| crystal | space group | case | theory | strain energy [meV atom⁻¹] | average in-plane stress (tensile positive) [GPa] |
|---|---|---|---|---|---|
| cubic Al$_3$GaN$_4$ | P$\bar{4}$3m | (001) biaxial strain, ε = -3% | MACE-MPA-0 (machine-learned potential) | 17.96 | -9.125 |
| triclinic Sn$_5$Si$_3$ | P1 | (001) biaxial strain, ε = -1.6% | SevenNet-0 (machine-learned potential) | 2.585 | -0.934 |